| Crystal | Space group | Functional | Calculated E_g [eV] |
|---|---|---|---|
| CaTa2N4 | Cmcm, no. 63 | HSE06 | 1.16 |